Computed values

When K2PbCd2Te4 in C2/m, no. 12 (uniaxially strained by +2% along [100], zero transverse strain) is calculated with SevenNet-l3i5 (machine-learned potential), the energy relative to the unstrained cell is 1.169 meV/atom and the uniaxial stress, positive in tension is 0.477 GPa. When zinc blende Si0.5Ge0.5 in F-43m, no. 216 (uniaxially strained by -3.6% along [001], zero transverse strain) is calculated with DFT-PBEsol, the energy relative to the unstrained cell is 12.17 meV/atom and the uniaxial stress, positive in tension is -5.115 GPa. We ran mBEEF on Sr2Cu2O5 in Pbam, no. 55 (uniaxially strained by -3% along [001], zero transverse strain) and found that its density of states within about 0.4 eV of the Fermi level is 0.319 states/eV per atom. We ran vdW-DF3-opt1 on Ba3Nb2SnO9 in P-3m1, no. 164 (biaxial ε∥ = +2%, (10-10) plane) and found that its density of states within about 0.4 eV of the Fermi level is 0.299 states/eV per atom.